LaNi2P2 (lanthanum nickel phosphide) (I4/mmm), (100)-oriented surface, t_film = 8.0 Å; LDA; density of electronic states g(E) within roughly 0.2 eV on either side of the Fermi level 0.651 states/eV per atom
CaMgZn2Sn2Se8 (C2); PBEsol (remark: doubtful: the cell and its end members may not have kept one structure); mixing energy relative to MgZnSnSe4 and CaZnSnSe4 in the Aem2 structure 21.19 meV atom⁻¹
In4SeS3 (R3m); PBE+D3(BJ) (remark: doubtful: the cell and its end members may not have kept one structure); mixing energy relative to InSe and InS in the R3m structure 4.624 meV atom⁻¹
PtPdTe2Se2 (Pm); PBE; density of electronic states g(E) within roughly 0.4 eV on either side of the Fermi level 0.392 states/eV per atom
(100)-oriented Lu2Al2GeSi surface (Imm2), t_film = 7.9 Å; PBEsol; surface energy σ 1.2 J/m²
CuAu-ordered Ga2AsP; PBE; elastic-constant Debye temperature TD 370.0 K
(111)-oriented diamond-cubic germanium surface (Fd-3m), slab thickness 19.7 Å, H-passivated; PBEsol; E_vac − E_VBM 4.3 eV
Sc4InAl2GaN8 (P2/m), substitutional Si on the Al site (SiAl), substituted fraction x = 1/4; LDA (remark: doubtful: it includes the strain energy of another functional's geometry); substitution energy 1.7 eV